Simulation summary

* Hf₂Zn₂SO₅ (P1, #1): DFT-PBEsol bulk modulus K 169 GPa
* MoWSnS₆ (Cm, #8): rVV10 bulk modulus K 41 GPa